Computed values

Crystal; Symmetry; Case; Method; Remark; Result
single Rh atom on Se-deficient freestanding monolayer 1T-HfSe2, one Se atom removed from the top surface; -; -; r2SCAN+rVV10; this method missed its lab check; "binding energy (at its deepest site, against the free atom, positive if bound) 5.62 eV; energy relative to bulk Rh (at its deepest site) 0.17 eV; energy relative to an adatom on the pristine sheet (at its deepest site) -1.52 eV"
clean Si(100)-p(2×2) with buckled dimers; -; "F atom (in C4F6, which has no bond to the surface; bonded to C; F-C 1.30 Å; one of 2 alike) of reacted octafluorocyclobutane (split into C4F6 (with no bond to the surface) and 2 × F (on Si)), surface coverage 0.85 nm⁻²"; HSE06 ΔSCF on r2SCAN+rVV10 geometries; "not checked against measurements; other products may be lower; less sure, as electrons probably drifted into a level that the hole pulls down"; core-level F 1s binding-energy shift (relative to F bonded to C in gaseous C4F8) -0.80 eV
atomic Si adsorbate/Ru(10-11) system; -; -; optB88-vdW//rev-vdW-DF2; the same calculation in rev-vdW-DF2 missed its lab check; formation energy (against SiH4(g) and H2(g)) -1.90 eV
cubic diamond (carbon); -; copper at a substitutional site (Cu_C), spin-polarized, total moment 3 μB at charge state 0 and 2 μB at charge state -1; DD-r2SCAN; -; "transition level above valence band (0/-1) 2.87 eV; transition level below conduction band (0/-1) 2.72 eV"
an isolated pair of neutral Ta and Bi atoms; -; lowest electronic state found, relative to the separate atoms; scalar-relativistic r2SCAN; not checked against measurements; "interaction energy (0.45 Å apart) 7970.5 eV; interaction energy (0.5 Å apart) 5541.1 eV; interaction energy (0.6 Å apart) 2859.3 eV; interaction energy (0.7 Å apart) 1593.0 eV; interaction energy (0.8 Å apart) 928.6 eV; interaction energy (0.9 Å apart) 562.4 eV"
product complex (PC) for the abstraction RuF5(g) + H(g) → RuF4(g) + HF(g); -; quintet; ωB97X-D3(BJ); -; "Ru-F distance (bond that the reaction breaks) 2.44 Å; Ru-F Mayer bond order (bond that the reaction breaks) 0.19; H-F distance (bond that the reaction forms) 0.94 Å; H-F Mayer bond order (bond that the reaction forms) 0.92"
polar orthorhombic (Pca21) HfO2 with Ba on 3.12% of the cation sites and compensating vacancies on 1.56% of the O sites; -; (001)-oriented film, ε = -1% (biaxial), one Hf31BaO63 special quasirandom structure, monodomain, x1 along the long cell axis, x3 along P referenced to fluorite; r2SCAN+rVV10; -; "clamped-ion piezoelectric constant e33 0.60 C/m²; internal-strain part of the piezoelectric constant e33 -1.75 C/m²; clamped-ion elastic constant C33 446 GPa"
two H trapped at one O vacancy in amorphous In–Ga–Zn–O with an In:Ga:Zn cation ratio of 1:1:2; -; EF = EC, with ½O2 and ½H2 as reference states; DFT (r2SCAN); "a learned potential made the glass; not checked against measurements"; "standard deviation over sites of the formation energy (charge +2) 0.21 eV; standard deviation over sites of the formation energy (charge 0) 0.26 eV"
a-GaZnO (Ga:Zn = 1:2); -; "Zn atom (neighbours O at 2.00, 2.01, 2.01 and 2.02 Å; nearest metal Zn at 3.09 Å; 4.97 Å from the defect) at an O vacancy (charge +1; the missing O was bonded to 1 Ga and 3 Zn; nearest metals Ga at 1.7 Å, Zn at 1.8 Å, Zn at 2.6 Å, Zn at 2.6 Å and Zn at 3.5 Å)"; HSE06 on r2SCAN geometries; "not checked against measurements; a learned potential made the glass; the isotropic part lacks core polarization; this form is never the stable one in HSE06"; "isotropic ⁶⁷Zn hyperfine coupling 11.0 MHz; principal ⁶⁷Zn hyperfine value (smallest in size) 10.3 MHz; principal ⁶⁷Zn hyperfine value (middle in size) 10.4 MHz; principal ⁶⁷Zn hyperfine value (largest in size) 12.3 MHz"
SiC (silicon carbide); P6_3mc, No. 186; substitutional C on the Si site at the (4,4) quadruple Shockley stacking fault on the (0001) plane, 4H stacking, Zhdanov numbers ordered toward the Si-polar face, net charge 0, vs. its bulk k site; PBEsol on rescaled r2SCAN geometries (VASP); not checked against measurements; "site energy (0.9 Å from the fault's middle towards the anion face, in hexagonal stacking) 0.042 eV; site energy (1.6 Å from the fault's middle towards the cation face, in cubic stacking) -0.014 eV"
gas-phase reaction Cu(hfac)2(SMe2) → Cu(hfac)2 + Me2S; -; hfac: hexafluoroacetylacetonato; PBE0-D3(BJ); -; "Cu-S distance to the leaving ligand in the reactant 2.649 Å; total Wiberg-Mayer bond order to the leaving ligand 0.13; relaxed force constant of the bond that breaks 25 N/m; Bader charge on the leaving ligand in the reactant 0.10 e; electronic dissociation energy to unrelaxed fragments 70 kJ/mol"
SnF2⁺ + NH2 + 2e⁻ channel in electron ionization of gas-phase SnF2(NH2); -; -; ωB97M-V//ωB97X-D3(BJ); not checked against measurements; thermochemical threshold energy at 0 K 12.08 eV